First-principles data

compound & case & theory & remark & shortest bond length C-C [Å] & longest bond length C-C [Å] & shortest bond length C-Mo (to the surface) [Å] & longest bond length C-Mo (to the surface) [Å] & height above the adsorbate-free surface's top heavy atom [Å] \\
\hline
bare (110)-oriented molybdenum surface & C atom (in C4F4; bonded to 2 C, and to 3 Mo of the surface) of reacted hexafluorobutadiene (split into C4F4 (on Mo) and 2 × F (on Mo)), surface coverage 0.89 nm⁻² & r²SCAN+rVV10 & other products may be lower & 1.41 & 1.46 & 2.15 & 2.53 & 1.7 \\